Simulation summary

r2SCAN meta-GGA gives an ordered alloy with Mg on 1 of 16 Ge sites in Ge in Fd-3m (neutral Ge15Mg cell of symmetry F-43m) (remark: good to about 1 Å³) a volume change per Mg atom relative to the pure host of 9.9 Å^3.